Computed values

pristine TiN(100), reaction [C6H6N]* + Ru(cymene)(chd) → [C6H6N]Ru(cymene)* + chd (Ru(cymene)(chd) = (1,3-cyclohexadiene)(p-cymene)ruthenium) at a full inhibitor layer of aniline (bound by aniline → C6H6N* + ½ H2; 4.5 per nm²), less one molecule per cell,, supercell area of 1.78 nm² by r2SCAN+rVV10 (remark: a spectator ligand has slipped on or left its metal; an unconfirmed saddle) -> Bader charge of the reacting N atom at the transition state -1.28 e, Bader charge of the reacting Ru atom at the transition state 0.71 e
clean W(110) surface, reaction [C6H5N]H* + Hf(OiPr)4 → [C6H5N]Hf(OiPr)3* + iPrOH (Hf(OiPr)4 = tetraisopropoxohafnium) at a full inhibitor layer of aniline (bound by aniline → C6H6N* + ½ H2; 2.7 per nm²), supercell area of 1.48 nm² by r2SCAN+rVV10 (remark: an unconfirmed saddle) -> Bader charge of the reacting N atom at the transition state -1.37 e, Bader charge of the reacting H atom at the transition state 0.55 e, Bader charge of the reacting Hf atom at the transition state 2.63 e, Bader charge of the reacting O atom at the transition state -1.23 e
a-HfO2 with 6.7 F/nm², reaction [C6H7N]* + HfCl4 → [C6H7N]·HfCl4 at a full inhibitor layer of aniline (bound by aniline → aniline*; 3.3 per nm²), less one molecule per cell,, supercell area of 1.19 nm² by r2SCAN+rVV10 (remark: one patch of a glass that a learned potential made; the slab has a lower form) -> Bader charge of the reacting N atom at the transition state -1.31 e
clean Ru(0001) surface, reaction [C7H8N]* + Ru(tmm)(CO)3 → [C7H8N]Ru(tmm)(CO)2* + CO (Ru(tmm)(CO)3 = tricarbonyl(trimethylenemethane)ruthenium) at a full inhibitor layer of p-toluidine (bound by toluidine → C7H8N* + ½ H2; 1.9 per nm²), supercell area of 1.57 nm² by r2SCAN+rVV10 (remark: an unconfirmed saddle) -> Bader charge of the reacting N atom at the transition state -1.13 e, Bader charge of the reacting Ru atom at the transition state 0.87 e, Bader charge of the reacting C atom at the transition state 1.07 e
a-SiO2 slab with 4.1 surface OH per nm², reaction [C4H12NSi]* + RuCpEt(CO)2 → [C4H12NSi]Ru(C5H5)Et(CO)* + CO (RuCpEt(CO)2 = dicarbonyl(cyclopentadienyl)(ethyl)ruthenium) at a full inhibitor layer of bis(dimethylamino)dimethylsilane (bound by SiMe2(NMe2)2 + H* → SiC4H12N* + C2H7N; 2.1 per nm²), less one molecule per cell,, supercell area of 1.45 nm² by r2SCAN+rVV10 (remark: an unconfirmed saddle; one patch of a glass that a learned potential made; the reference layer relaxed to a lower form; the slab has a lower form) -> Bader charge of the reacting N atom at the transition state -1.49 e, Bader charge of the reacting Ru atom at the transition state 0.79 e, Bader charge of the reacting C atom at the transition state 1.12 e
Ru(0001) surface covered by disordered RuO2 with 3.8 OH/nm² (Ru native-oxide model), reaction C6H6N* + H2 → aniline + H* at a full inhibitor layer of aniline (bound by aniline + OH* → C6H6N* + H2O; 3.8 per nm²), supercell area of 1.57 nm² by r2SCAN+rVV10 (remark: its electronic state is in doubt; one patch of a glass that a learned potential made) -> Bader charge of the reacting N atom at the transition state -1.12 e